First-principles data

TASK on r²SCAN+rVV10 geometries predicts that a wurtzite Al0.67Sc0.33N(0001) thin-film capacitor with its top and bottom Ir(111) electrodes shorted together (8 cation layers thick, ordered alloy with minority cations in zigzag chains, fcc Ir strained to match the film, abrupt interfaces, single domain) (remark: the same calculation in r2SCAN+rVV10 missed its lab check; includes any change in the interface's bonding) has a change in the electron barrier on polarization switching (pointing away from the electrode minus toward it) of -0.46 eV.
r²SCAN+rVV10 predicts that Y-doped wurtzite GaN with Y on 8.33% of cation sites ((0001) film, ε_xx = ε_yy = +1%, single SQS cell (Ga44Y4N48)) (remark: not checked against measurements) has a lattice constant a of 3.264 Å and a lattice constant c of 5.177 Å.
CCSD(T) with measured sublimation enthalpies gives the reaction MoH2(EtCp)2(g) + 2 NH3(g) → Mo(s) + 6 C2H4(g) + 2 HCN(g) a reaction enthalpy at 298 K of 5.26 eV.
rev-vdW-DF2//r²SCAN+rVV10 gives the removal of one surface atom as NH3(g) on 1.3 nm⁻² HF adsorbed on β-Si3N4(0001) with 6.0 nm⁻² NH2 and 6.0 nm⁻² NH (1.50 nm² supercell) (remark: not checked against measurements; an upper bound) a removal energy (at the easiest site found, with any ligands taken from the surface) of 0.44 eV.
LC-ωPBE-D3(BJ)/SMD//B3LYP-D4 gives the oxidation of Si(SiH3)2(OH)-SiH3 (a cluster analogue of silicon) at its Si-Si linkage by H2O2 plus HF in aqueous media (one-step oxidation mechanism, with 3 additional explicit waters, etchant as a preformed complex at 1 M) (remark: this method missed its lab check) a Gibbs energy barrier at 25 °C (largest rise from the reactants or any minimum reached first) of 122.5 kJ/mol and a log10 of the Eyring rate per bond in s⁻¹ (25 °C, 1 mol/L of preassociated etchant) of -8.7.
r²SCAN+rVV10 predicts that AbA-BcB-AbA-BcB-AbA-stacked 5-layer WSe2 (stacking written from the bottom layer up, anion sites capitalized) (remark: not checked against measurements) has a valence band maximum relative to the vacuum above (at Γ) of -5.038 eV, a share of the valence band maximum on layer 1 from the bottom of 6 %, a share of the valence band maximum on layer 2 from the bottom of 27 %, a share of the valence band maximum on layer 3 from the bottom of 35 %, a share of the valence band maximum on layer 4 from the bottom of 27 % and a share of the valence band maximum on layer 5 from the bottom of 6 %.
ωB97M-V//ωB97X-D3(BJ) gives the gas-phase dissociation AlF(OH)⁺ → Al(OH) + F⁺ (remark: not checked against measurements) a dissociation energy at 0 K of 14.02 eV.
r²SCAN+rVV10 + harmonic transition-state theory on rescaled rev-vdW-DF2 geometries and vibrations predicts that outward diffusion of F at the Al-terminated γ-TiAl(110) surface (indices of the four-atom cell, 1.5 F atoms/nm², from its most stable site 2.15 to 5 Å deep to that up to 2.15 Å deep) (remark: not checked against measurements; the slab may have a lower magnetic state) has a log10 of the rate constant in s⁻¹ (200 °C) of 8.6, a log10 of the rate constant in s⁻¹ (300 °C) of 9.3 and a log10 of the rate constant in s⁻¹ (400 °C) of 9.8.